{"formula": "amorphous SiO2 surface bearing 4.1 OH per square nanometre", "case": "etch step (*O)3Si(OH) + HF(g) + H2O(g) → (*O)3SiF + H2O(g) + H2O(g) (HF replacing OH, with H2O as the proton's relay), at a site where one Si atom starts bonded to O at 1.60, O at 1.63, O at 1.64, O at 1.64 Å, 1.45 nm² cell", "xc": "rev-vdW-DF2//r2SCAN+rVV10", "remark": "not checked against measurements; one patch of a glass that a learned potential made; one site of one small amorphous model; the surface is metastable, as it has a lower form", "co-adsorption energy of both molecules before reaction (negative if bound) [eV]": -1.34, "reaction energy (from the separated reactants to the separated products) [eV]": -0.32, "reaction energy (from the separated reactants to the adsorbed products, before desorption) [eV]": -1.21, "desorption energy of both gaseous products [eV]": 0.89}
{"formula": "(2×1) Si(100) with H on every dimer atom, one each", "case": "etch step (*Si)2(*SiH)SiH + HF(g) + H2O(g) → (*Si)2(*SiH)SiF + H2(g) + H2O(g) (HF replacing H, with H2O as the proton's relay), 1.18 nm² cell", "xc": "ωB97M-V//r2SCAN+rVV10", "remark": "not checked against measurements", "co-adsorption energy of both molecules before reaction (negative if bound) [eV]": -0.72, "reaction energy (from the separated reactants to the separated products) [eV]": -0.94, "reaction energy (from the separated reactants to the adsorbed products, before desorption) [eV]": -1.37, "desorption energy of both gaseous products [eV]": 0.43}